Simulation summary

O₄RhV in Cmcm was studied in r²SCAN, where its net magnetic moment equals 0.0 μB/atom.

Within r²SCAN, B₄LiNb in Pmmm is found to have a net magnetic moment of 0.0 μB/atom.

Within r²SCAN, YPtIn2 in Cmcm is found to have a net magnetic moment of 0.0 μB/atom.

P2TeO7 in P21/c was studied in r2SCAN+rVV10, where its net magnetic moment equals 0.0 μB/atom.

Within rev-vdW-DF2, Ba5Sb2Te4F8 in Fmm2 is found to have a net magnetic moment of 0.0 μB/atom.

Within r²SCAN, BaIn₃Zn in I4mm is found to have a net magnetic moment of 0.0 μB/atom.

GeKZn in P4/nmm was studied in r²SCAN, where its net magnetic moment equals 0.0 μB/atom.

FNZn₂ in P4₁2₁2 was studied in r2SCAN+rVV10, where its net magnetic moment equals 0.0 μB/atom.

Ba₂Bi₃CaLa in P2₁3 was studied in r²SCAN, where its net magnetic moment equals 0.0 μB/atom.

Within r²SCAN, Hg₅Na₃Sb in P6₃/mcm is found to have a net magnetic moment of 0.0 μB/atom.

As₂F₁₈Na₃Sb in P312 was studied in r²SCAN, where its net magnetic moment equals 0.0 μB/atom.

GaSbSe₂Zn₂ in P3m1 was studied in r2SCAN+rVV10, where its net magnetic moment equals 0.0 μB/atom.

Within r2SCAN+rVV10, AlGeNaO₄ in P6₃ is found to have a net magnetic moment of 0.0 μB/atom.

Within r²SCAN, PdAgPb2Bi2 in F222 is found to have a net magnetic moment of 0.0 μB/atom.

Within r²SCAN, AgAlS2 in R-3m is found to have a net magnetic moment of 0.0 μB/atom.

O₂Zr in Pnma was studied in r2SCAN+rVV10, where its net magnetic moment equals 0.0 μB/atom.

BiLiO₂ in Ibam was studied in r2SCAN+D4, where its net magnetic moment equals 0.0 μB/atom.